Relaxed structures from a DFT study of Ru(chd) adsorbed on Ru(10-15) precovered with 13.3 O per nm²

They can include metastable forms and reference structures, such as a clean host or a free molecule. Learned potentials proposed many of the starting structures, and made any amorphous part.

A slab (C6H8O18Ru81), relaxed in rev-vdW-DF2 with the first 40 atoms held:
113
Lattice="12.5651 0 0 -1.1695 10.7792 0 0 0 25" pbc="T T F"
Ru 6.883 0.747 6
Ru 6.591 3.442 6
Ru 6.299 6.136 6
Ru 6.006 8.831 6
Ru 0.308 0.034 6.134
Ru 0.016 2.728 6.134
Ru -0.276 5.423 6.134
Ru -0.569 8.118 6.134
Ru 4.544 1.856 6.803
Ru 4.252 4.551 6.803
Ru 3.96 7.246 6.803
Ru 3.667 9.941 6.803
Ru 10.535 1.143 6.937
Ru 10.242 3.838 6.937
Ru 9.95 6.533 6.937
Ru 9.657 9.227 6.937
Ru 2.498 0.271 7.607
Ru 2.205 2.966 7.607
Ru 1.913 5.661 7.607
Ru 1.621 8.355 7.607
Ru 8.196 2.252 7.741
Ru 7.903 4.947 7.741
Ru 7.611 7.642 7.741
Ru 7.318 10.337 7.741
Ru 0.159 1.381 8.411
Ru -0.134 4.075 8.411
Ru -0.426 6.77 8.411
Ru -0.718 9.465 8.411
Ru 6.149 0.667 8.544
Ru 5.857 3.362 8.544
Ru 5.564 6.057 8.544
Ru 5.272 8.752 8.544
Ru 10.385 2.49 9.214
Ru 10.092 5.185 9.214
Ru 9.8 7.88 9.214
Ru 9.508 10.574 9.214
Ru 3.81 1.777 9.348
Ru 3.518 4.471 9.348
Ru 3.225 7.166 9.348
Ru 2.933 9.861 9.348
Ru 8.361 0.921 9.997
Ru 8.07 3.603 9.981
Ru 7.78 6.288 9.997
Ru 7.456 8.989 10.016
Ru 1.772 0.161 10.121
Ru 1.477 2.913 10.109
Ru 1.161 5.571 10.101
Ru 0.878 8.289 10.133
Ru 5.989 2.012 10.802
Ru 5.686 4.711 10.819
Ru 5.071 10.075 10.848
Ru 11.974 1.31 10.922
Ru 11.684 3.984 10.923
Ru 5.348 7.429 10.856
Ru 11.113 9.378 10.908
Ru 11.417 6.685 10.953
Ru 3.965 0.431 11.644
Ru 3.663 3.122 11.605
Ru 3.382 5.816 11.639
Ru 3.103 8.527 11.667
Ru 9.693 2.432 11.842
Ru 9.386 5.101 11.819
Ru 9.13 7.79 11.786
Ru 8.839 10.521 11.788
Ru 1.536 1.643 12.314
Ru 1.283 4.147 12.426
Ru 0.984 6.878 12.363
Ru 7.556 0.814 12.522
Ru 6.963 6.23 12.528
Ru 0.629 9.586 12.479
Ru 7.195 3.518 12.568
Ru 6.734 8.935 12.67
Ru 12.193 0.055 13.193
O 9.379 1.041 13.206
O 9.044 3.719 13.226
O 8.804 6.392 13.206
Ru 11.352 7.901 13.239
O 8.672 9.122 13.203
O 2.799 0.404 13.309
Ru 5.349 2.046 13.295
Ru 11.952 2.62 13.273
Ru 11.614 5.374 13.292
O 2.235 5.649 13.293
O 1.96 8.333 13.305
Ru 5.043 4.548 13.354
Ru 4.689 7.329 13.513
Ru 4.395 10.078 13.471
O 1.511 2.772 14.009
O 6.553 7.469 14.037
O 6.249 10.326 14.064
O -0.442 9.497 14.208
O 6.329 3.397 14.425
O 11.391 3.977 14.549
O 11.681 1.154 14.604
O 4.549 5.767 14.68
O 11.278 6.727 14.687
O 4.064 8.67 14.713
O 4.929 0.812 14.769
Ru 3.177 1.77 14.894
H 1.301 4.304 15.973
H 3.802 4.276 16.14
H 1.183 0.235 16.316
H 0.014 2.414 16.357
C 3.197 3.399 16.386
C 1.742 1.152 16.526
C 1.76 3.671 16.748
C 3.879 2.244 16.845
C 3.108 1.03 16.887
C 0.952 2.372 16.924
H 3.596 0.065 17.043
H 4.963 2.218 16.973
H 1.753 4.279 17.671
H 0.661 2.229 17.982

A slab (C6H8O18Ru81), relaxed in rev-vdW-DF2 with the first 40 atoms held:
113
Lattice="12.5651 0 0 -1.1695 10.7792 0 0 0 25" pbc="T T F"
Ru 6.883 0.747 6
Ru 6.591 3.442 6
Ru 6.299 6.136 6
Ru 6.006 8.831 6
Ru 0.308 0.034 6.134
Ru 0.016 2.728 6.134
Ru -0.276 5.423 6.134
Ru -0.569 8.118 6.134
Ru 4.544 1.856 6.803
Ru 4.252 4.551 6.803
Ru 3.96 7.246 6.803
Ru 3.667 9.941 6.803
Ru 10.535 1.143 6.937
Ru 10.242 3.838 6.937
Ru 9.95 6.533 6.937
Ru 9.657 9.227 6.937
Ru 2.498 0.271 7.607
Ru 2.205 2.966 7.607
Ru 1.913 5.661 7.607
Ru 1.621 8.355 7.607
Ru 8.196 2.252 7.741
Ru 7.903 4.947 7.741
Ru 7.611 7.642 7.741
Ru 7.318 10.337 7.741
Ru 0.159 1.381 8.411
Ru -0.134 4.075 8.411
Ru -0.426 6.77 8.411
Ru -0.718 9.465 8.411
Ru 6.149 0.667 8.544
Ru 5.857 3.362 8.544
Ru 5.564 6.057 8.544
Ru 5.272 8.752 8.544
Ru 10.385 2.49 9.214
Ru 10.092 5.185 9.214
Ru 9.8 7.88 9.214
Ru 9.508 10.574 9.214
Ru 3.81 1.777 9.348
Ru 3.518 4.471 9.348
Ru 3.225 7.166 9.348
Ru 2.933 9.861 9.348
Ru 8.364 0.917 10
Ru 8.064 3.598 9.972
Ru 7.781 6.284 10
Ru 7.46 8.99 10.011
Ru 1.756 0.174 10.132
Ru 1.462 2.899 10.101
Ru 1.175 5.559 10.114
Ru 0.883 8.317 10.113
Ru 5.975 2.012 10.832
Ru 5.702 4.693 10.814
Ru 5.078 10.066 10.847
Ru 11.675 3.994 10.891
Ru 11.39 6.69 10.939
Ru 5.356 7.416 10.851
Ru 11.102 9.388 10.895
Ru 11.996 1.312 10.956
Ru 3.691 3.154 11.638
Ru 3.407 5.828 11.617
Ru 3.971 0.4 11.65
Ru 3.108 8.528 11.663
Ru 9.695 2.426 11.803
Ru 9.402 5.099 11.801
Ru 9.119 7.8 11.775
Ru 8.835 10.51 11.786
Ru 0.97 6.971 12.324
Ru 1.608 1.589 12.375
Ru 1.189 4.186 12.422
Ru 7.562 0.799 12.539
Ru 6.965 6.204 12.544
Ru 0.601 9.617 12.502
Ru 7.245 3.5 12.593
Ru 6.749 8.877 12.685
Ru 12.183 0.077 13.245
O 9.408 1.037 13.202
O 9.144 3.714 13.236
Ru 11.655 5.429 13.227
O 8.818 6.392 13.194
Ru 11.315 7.949 13.236
O 8.681 9.117 13.213
O 2.838 0.34 13.284
Ru 11.956 2.597 13.255
Ru 5.109 4.553 13.332
O 2.239 5.746 13.266
O 1.954 8.383 13.291
Ru 5.375 2.006 13.359
O 2.67 3.099 13.398
Ru 4.706 7.259 13.474
Ru 4.422 10.015 13.508
O 6.568 7.414 14.086
O 6.276 10.274 14.052
O -0.461 9.497 14.241
O 0.413 4.181 14.305
O 6.344 3.433 14.446
O 5.128 0.733 14.689
O 11.999 1.336 14.683
O 11.364 6.666 14.661
O 4.089 8.574 14.713
O 4.333 5.617 14.785
Ru 2.505 4.788 15.047
H 1.115 6.965 16.195
H 0.139 2.963 16.521
H 11.983 5.184 16.485
C 1.415 5.965 16.523
H 2.564 2.398 16.556
C 2.219 3.424 16.726
C 2.765 5.768 16.913
H 3.494 6.58 16.925
C 3.196 4.402 17.033
H 4.257 4.167 17.136
C 0.33 5.072 17.084
C 0.778 3.596 17.153
H 0.085 5.461 18.089
H 0.682 3.198 18.179

A slab (C6H8O18Ru81), relaxed in rev-vdW-DF2 with the first 40 atoms held:
113
Lattice="12.5651 0 0 -1.1695 10.7792 0 0 0 25" pbc="T T F"
Ru 6.883 0.747 6
Ru 6.591 3.442 6
Ru 6.299 6.136 6
Ru 6.006 8.831 6
Ru 0.308 0.034 6.134
Ru 0.016 2.728 6.134
Ru -0.276 5.423 6.134
Ru -0.569 8.118 6.134
Ru 4.544 1.856 6.803
Ru 4.252 4.551 6.803
Ru 3.96 7.246 6.803
Ru 3.667 9.941 6.803
Ru 10.535 1.143 6.937
Ru 10.242 3.838 6.937
Ru 9.95 6.533 6.937
Ru 9.657 9.227 6.937
Ru 2.498 0.271 7.607
Ru 2.205 2.966 7.607
Ru 1.913 5.661 7.607
Ru 1.621 8.355 7.607
Ru 8.196 2.252 7.741
Ru 7.903 4.947 7.741
Ru 7.611 7.642 7.741
Ru 7.318 10.337 7.741
Ru 0.159 1.381 8.411
Ru -0.134 4.075 8.411
Ru -0.426 6.77 8.411
Ru -0.718 9.465 8.411
Ru 6.149 0.667 8.544
Ru 5.857 3.362 8.544
Ru 5.564 6.057 8.544
Ru 5.272 8.752 8.544
Ru 10.385 2.49 9.214
Ru 10.092 5.185 9.214
Ru 9.8 7.88 9.214
Ru 9.508 10.574 9.214
Ru 3.81 1.777 9.348
Ru 3.518 4.471 9.348
Ru 3.225 7.166 9.348
Ru 2.933 9.861 9.348
Ru 8.359 0.915 9.993
Ru 8.072 3.6 9.98
Ru 7.777 6.287 9.995
Ru 7.461 8.985 10.012
Ru 1.763 0.172 10.136
Ru 1.449 2.905 10.101
Ru 1.16 5.565 10.1
Ru 0.884 8.302 10.142
Ru 5.978 2.004 10.818
Ru 5.677 4.694 10.828
Ru 5.073 10.074 10.845
Ru 11.98 1.301 10.915
Ru 11.688 4 10.913
Ru 11.405 6.691 10.929
Ru 5.354 7.421 10.852
Ru 11.114 9.379 10.902
Ru 3.389 5.827 11.647
Ru 3.971 0.415 11.666
Ru 3.671 3.127 11.68
Ru 3.103 8.522 11.663
Ru 9.689 2.425 11.791
Ru 9.394 5.1 11.796
Ru 9.142 7.787 11.781
Ru 8.847 10.513 11.774
Ru 1.536 1.604 12.35
Ru 1.246 4.21 12.411
Ru 0.973 6.863 12.36
Ru 7.578 0.8 12.529
Ru 6.973 6.215 12.527
Ru 0.614 9.633 12.503
Ru 7.229 3.503 12.555
Ru 6.758 8.915 12.656
Ru 12.186 0.095 13.207
O 9.416 1.043 13.194
O 9.08 3.713 13.209
O 8.821 6.383 13.197
Ru 11.354 7.912 13.227
O 8.693 9.118 13.198
Ru 5.429 2.011 13.336
Ru 11.905 2.667 13.279
Ru 11.623 5.351 13.298
O 2.238 5.68 13.306
O 1.929 8.347 13.274
O 2.841 0.407 13.361
Ru 5.106 4.557 13.376
O 2.514 2.977 13.454
Ru 4.711 7.313 13.497
Ru 4.429 10.043 13.463
O 6.577 7.461 14.037
O 6.29 10.292 14.054
O -0.46 9.5 14.22
O 6.392 3.404 14.432
O 11.613 3.984 14.642
O 11.927 1.254 14.655
O 4.587 5.759 14.697
O 11.315 6.729 14.672
O 4.067 8.638 14.7
O 5.102 0.727 14.816
Ru 3.415 1.694 15.014
H 1.976 4.402 15.794
H 1.084 0.519 16.234
H 0.294 2.856 16.313
H 4.418 4 16.335
C 1.79 1.313 16.487
C 3.635 3.256 16.503
C 2.235 3.793 16.677
C 1.213 2.657 16.876
C 3.075 0.935 16.972
C 4.041 1.996 17.023
H 5.089 1.78 17.243
H 2.194 10.68 17.172
H 2.227 4.498 17.528
H 0.915 2.589 17.939

A slab (C6H8O18Ru81), relaxed in rev-vdW-DF2 with the first 40 atoms held:
113
Lattice="12.5651 0 0 -1.1695 10.7792 0 0 0 25" pbc="T T F"
Ru 6.883 0.747 6
Ru 6.591 3.442 6
Ru 6.299 6.136 6
Ru 6.006 8.831 6
Ru 0.308 0.034 6.134
Ru 0.016 2.728 6.134
Ru -0.276 5.423 6.134
Ru -0.569 8.118 6.134
Ru 4.544 1.856 6.803
Ru 4.252 4.551 6.803
Ru 3.96 7.246 6.803
Ru 3.667 9.941 6.803
Ru 10.535 1.143 6.937
Ru 10.242 3.838 6.937
Ru 9.95 6.533 6.937
Ru 9.657 9.227 6.937
Ru 2.498 0.271 7.607
Ru 2.205 2.966 7.607
Ru 1.913 5.661 7.607
Ru 1.621 8.355 7.607
Ru 8.196 2.252 7.741
Ru 7.903 4.947 7.741
Ru 7.611 7.642 7.741
Ru 7.318 10.337 7.741
Ru 0.159 1.381 8.411
Ru -0.134 4.075 8.411
Ru -0.426 6.77 8.411
Ru -0.718 9.465 8.411
Ru 6.149 0.667 8.544
Ru 5.857 3.362 8.544
Ru 5.564 6.057 8.544
Ru 5.272 8.752 8.544
Ru 10.385 2.49 9.214
Ru 10.092 5.185 9.214
Ru 9.8 7.88 9.214
Ru 9.508 10.574 9.214
Ru 3.81 1.777 9.348
Ru 3.518 4.471 9.348
Ru 3.225 7.166 9.348
Ru 2.933 9.861 9.348
Ru 8.362 0.919 9.995
Ru 8.067 3.6 9.991
Ru 7.775 6.283 10.001
Ru 7.467 8.991 10.026
Ru 1.765 0.181 10.117
Ru 1.47 2.899 10.122
Ru 1.16 5.575 10.105
Ru 0.871 8.267 10.104
Ru 5.986 2.018 10.804
Ru 5.687 4.707 10.822
Ru 5.348 7.418 10.849
Ru 5.082 10.076 10.827
Ru 11.983 1.3 10.934
Ru 11.694 3.98 10.937
Ru 11.406 6.689 10.946
Ru 11.113 9.398 10.934
Ru 3.94 0.431 11.563
Ru 3.649 3.095 11.584
Ru 3.385 5.824 11.63
Ru 3.108 8.539 11.642
Ru 9.377 5.092 11.836
Ru 9.12 7.793 11.819
Ru 8.835 10.513 11.84
Ru 9.679 2.418 11.851
Ru 1.64 1.526 12.417
Ru 1.284 4.196 12.399
Ru 0.964 6.897 12.353
Ru 0.69 9.674 12.375
Ru 7.527 0.815 12.525
Ru 6.959 6.217 12.537
Ru 7.16 3.492 12.598
Ru 6.676 8.928 12.656
O 9.357 1.034 13.223
O 9.024 3.701 13.233
O 8.796 6.383 13.224
O 8.564 9.108 13.208
Ru 5.255 2.013 13.307
Ru 11.971 2.647 13.254
Ru 5.029 4.552 13.338
Ru 11.622 5.401 13.284
O 2.248 5.687 13.3
Ru 11.357 7.994 13.281
O 1.898 8.389 13.263
Ru 11.101 10.754 13.265
Ru 4.297 10.072 13.437
Ru 4.666 7.315 13.507
O 1.756 0.193 13.985
O 1.435 2.84 13.999
O 6.526 7.467 14.035
O 6.159 10.325 14.048
O 6.256 3.356 14.444
O 11.559 1.252 14.514
O 11.348 3.987 14.515
O 10.828 9.313 14.534
O 4.712 0.712 14.699
O 4.566 5.766 14.683
O 11.284 6.671 14.672
O 3.983 8.649 14.674
Ru 2.946 1.681 14.884
H 1.776 4.666 15.832
H 4.209 4.105 16.008
C 3.431 3.398 16.296
H 0.789 0.768 16.431
H 0.112 3.127 16.372
C 1.543 1.545 16.591
C 2.099 4 16.649
C 3.861 2.147 16.792
C 2.861 1.131 16.941
H 4.92 1.9 16.878
C 1.036 2.922 16.929
H 3.129 0.1 17.177
H 2.251 4.659 17.523
H 0.755 2.914 17.998

A slab (C6H8O18Ru81), relaxed in rev-vdW-DF2 with the first 40 atoms held:
113
Lattice="12.5651 0 0 -1.1695 10.7792 0 0 0 25" pbc="T T F"
Ru 6.883 0.747 6
Ru 6.591 3.442 6
Ru 6.299 6.136 6
Ru 6.006 8.831 6
Ru 0.308 0.034 6.134
Ru 0.016 2.728 6.134
Ru -0.276 5.423 6.134
Ru -0.569 8.118 6.134
Ru 4.544 1.856 6.803
Ru 4.252 4.551 6.803
Ru 3.96 7.246 6.803
Ru 3.667 9.941 6.803
Ru 10.535 1.143 6.937
Ru 10.242 3.838 6.937
Ru 9.95 6.533 6.937
Ru 9.657 9.227 6.937
Ru 2.498 0.271 7.607
Ru 2.205 2.966 7.607
Ru 1.913 5.661 7.607
Ru 1.621 8.355 7.607
Ru 8.196 2.252 7.741
Ru 7.903 4.947 7.741
Ru 7.611 7.642 7.741
Ru 7.318 10.337 7.741
Ru 0.159 1.381 8.411
Ru -0.134 4.075 8.411
Ru -0.426 6.77 8.411
Ru -0.718 9.465 8.411
Ru 6.149 0.667 8.544
Ru 5.857 3.362 8.544
Ru 5.564 6.057 8.544
Ru 5.272 8.752 8.544
Ru 10.385 2.49 9.214
Ru 10.092 5.185 9.214
Ru 9.8 7.88 9.214
Ru 9.508 10.574 9.214
Ru 3.81 1.777 9.348
Ru 3.518 4.471 9.348
Ru 3.225 7.166 9.348
Ru 2.933 9.861 9.348
Ru 8.361 0.902 10.009
Ru 8.037 3.585 9.976
Ru 7.773 6.302 10.009
Ru 7.48 8.992 10.011
Ru 1.748 0.17 10.132
Ru 1.464 2.887 10.146
Ru 1.153 5.594 10.126
Ru 0.873 8.277 10.106
Ru 5.967 1.992 10.797
Ru 5.703 4.734 10.79
Ru 5.385 7.395 10.785
Ru 5.115 10.113 10.769
Ru 11.975 1.305 10.946
Ru 11.706 3.998 10.942
Ru 11.376 6.693 10.926
Ru 11.092 9.369 10.955
Ru 4.07 0.345 11.617
Ru 3.777 3.215 11.6
Ru 3.482 5.767 11.612
Ru 3.169 8.599 11.603
Ru 9.631 2.384 11.719
Ru 9.34 5.117 11.747
Ru 9.033 7.82 11.716
Ru 8.691 10.504 11.726
Ru 0.842 6.888 12.468
Ru 6.748 8.937 12.536
Ru 0.625 9.592 12.461
Ru 7.626 0.825 12.553
Ru 1.427 1.52 12.588
Ru 7.276 3.516 12.583
Ru 7.077 6.255 12.581
Ru 1.197 4.144 12.665
O 3.437 1.738 12.942
O 2.796 7.139 12.964
O 9.147 3.68 13.122
O 3.159 4.439 13.105
O 2.555 9.782 13.131
Ru 11.821 2.64 13.209
Ru 11.543 5.401 13.191
Ru 11.201 8.005 13.207
Ru 10.975 10.715 13.232
O 10.346 0.091 13.626
Ru 5.33 1.943 13.637
Ru 4.712 7.349 13.612
Ru 5.066 4.663 13.699
Ru 4.496 10.038 13.688
O 1.387 0.052 13.985
O 7.266 2.123 14.004
O 7.014 4.894 14.033
O 0.785 5.642 14.03
Ru 9.294 6.47 13.959
O 6.628 7.588 13.988
O 6.459 10.246 14.001
O 1.092 2.786 14.103
O 11.168 3.906 14.442
H 8.448 7.929 14.842
O 5.187 0.587 14.972
O 4.908 3.257 14.971
O 4.597 5.989 14.968
O 4.285 8.64 14.964
C -0.826 7.934 15.344
H 0.267 7.964 15.38
C 10.988 9.15 15.389
H -0.975 10.045 15.566
C 11.095 6.689 15.704
H 9.016 9.994 15.723
H 11.721 5.816 15.887
C 8.889 7.843 15.919
C 9.724 6.619 16.035
C 9.644 9.161 16.07
H 9.34 5.728 16.54
H 7.968 7.782 16.515
H 9.84 9.332 17.148

A slab (O18Ru80), relaxed in rev-vdW-DF2 with the first 40 atoms held:
98
Lattice="12.5651 0 0 -1.1695 10.7792 0 0 0 25" pbc="T T F"
Ru 6.883 0.747 6
Ru 6.591 3.442 6
Ru 6.299 6.136 6
Ru 6.006 8.831 6
Ru 0.308 0.034 6.134
Ru 0.016 2.728 6.134
Ru -0.276 5.423 6.134
Ru -0.569 8.118 6.134
Ru 4.544 1.856 6.803
Ru 4.252 4.551 6.803
Ru 3.96 7.246 6.803
Ru 3.667 9.941 6.803
Ru 10.535 1.143 6.937
Ru 10.242 3.838 6.937
Ru 9.95 6.533 6.937
Ru 9.657 9.227 6.937
Ru 2.498 0.271 7.607
Ru 2.205 2.966 7.607
Ru 1.913 5.661 7.607
Ru 1.621 8.355 7.607
Ru 8.196 2.252 7.741
Ru 7.903 4.947 7.741
Ru 7.611 7.642 7.741
Ru 7.318 10.337 7.741
Ru 0.159 1.381 8.411
Ru -0.134 4.075 8.411
Ru -0.426 6.77 8.411
Ru -0.718 9.465 8.411
Ru 6.149 0.667 8.544
Ru 5.857 3.362 8.544
Ru 5.564 6.057 8.544
Ru 5.272 8.752 8.544
Ru 10.385 2.49 9.214
Ru 10.092 5.185 9.214
Ru 9.8 7.88 9.214
Ru 9.508 10.574 9.214
Ru 3.81 1.777 9.348
Ru 3.518 4.471 9.348
Ru 3.225 7.166 9.348
Ru 2.933 9.861 9.348
Ru 8.363 0.914 9.99
Ru 8.064 3.606 9.971
Ru 7.785 6.285 9.996
Ru 7.463 8.991 10.013
Ru 1.758 0.174 10.108
Ru 1.479 2.905 10.127
Ru 1.159 5.582 10.084
Ru 0.876 8.291 10.129
Ru 5.975 2.013 10.818
Ru 5.689 4.706 10.814
Ru 5.067 10.074 10.849
Ru 11.68 3.986 10.922
Ru 5.354 7.421 10.851
Ru 11.115 9.393 10.907
Ru 11.994 1.31 10.952
Ru 11.42 6.685 10.95
Ru 3.953 0.425 11.633
Ru 3.675 3.132 11.606
Ru 3.381 5.809 11.629
Ru 3.122 8.522 11.664
Ru 9.663 2.429 11.815
Ru 9.391 5.093 11.822
Ru 9.133 7.79 11.788
Ru 8.846 10.525 11.799
Ru 1.578 1.647 12.401
Ru 1.267 4.166 12.415
Ru 0.993 6.881 12.356
Ru 7.565 0.819 12.514
Ru 6.974 6.214 12.521
Ru 0.651 9.611 12.456
Ru 7.187 3.508 12.579
Ru 6.742 8.914 12.639
Ru 12.201 0.071 13.243
O 9.393 1.052 13.207
O 9.047 3.705 13.221
O 8.81 6.386 13.205
Ru 11.36 7.921 13.222
O 8.671 9.119 13.204
O 2.834 0.361 13.272
Ru 5.322 2.032 13.337
Ru 11.981 2.663 13.285
Ru 5.049 4.55 13.338
Ru 11.605 5.394 13.295
O 2.248 5.66 13.287
O 1.971 8.344 13.29
Ru 4.695 7.298 13.508
Ru 4.41 10.058 13.507
O 1.328 2.889 13.975
O 6.56 7.457 14.02
O 6.265 10.299 14.023
O -0.431 9.505 14.187
O 6.308 3.411 14.433
O 11.307 4.003 14.522
O 11.707 1.172 14.62
O 5.1 0.759 14.678
O 4.56 5.747 14.679
O 11.269 6.75 14.673
O 4.096 8.632 14.726
